Computed values

r2SCAN meta-GGA predicts that K₂PdS₂ (space group #71) has a mean electron effective mass of 0.76 m_e.